First-principles data

Task: estimate the r2SCAN meta-GGA result for Ag2Mg2F7 (Fd-3m).
Answer: free-carrier plasma energy without interband screening 0.46 eV, energy of the lowest plasmon mode 0.97 eV, transparency bandwidth above the plasmon resonance 0.69 eV, solar absorptance αs (opaque) 91 %, daylight transmittance of a 10 nm film 95 % and mean ε2 over 800–2500 nm (interband only, no Drude term) 0.77

Task: estimate the r2SCAN meta-GGA result for monoclinic YAu6Ga2 intermetallic (C2/m).
Answer: free-carrier plasma energy without interband screening 5.51 eV, minimum principal-axis bare plasma energy ħω_p,min 5.12 eV, energy of the lowest plasmon mode 10.51 eV, plasmonic figure of merit −ε′/ε″ at 633 nm 0.67, solar absorptance αs (opaque) 29 % and daylight transmittance of a 10 nm film 24 %

Q: What does r2SCAN meta-GGA give for Ti6Sn2Si (P-62m)?
A: The free-carrier plasma energy without interband screening is 2.35 eV, the minimum principal-axis bare plasma energy ħω_p,min is 1.41 eV, the energy of the lowest plasmon mode is 16.96 eV, the plasmonic figure of merit −ε′/ε″ at 633 nm is 0.03, the solar absorptance αs (opaque) is 45 % and the daylight transmittance of a 10 nm film is 30 %.

Q: What does r2SCAN meta-GGA give for L21 Ni2TaGa?
A: The free-carrier plasma energy without interband screening is 4.20 eV, the energy of the lowest plasmon mode is 17.56 eV, the solar absorptance αs (opaque) is 51 %, the daylight transmittance of a 10 nm film is 24 % and the mean ε2 over 800–2500 nm (interband only, no Drude term) is 24.